Simulation summary

BaSr3Ni4Si4 [I4mm], +0.75% biaxial strain in the (100) plane
functional: PET-OMAD-S (machine-learned potential)
remark: without LO-TO splitting
maximum zone-center phonon frequency (no LO-TO splitting): 359 1/cm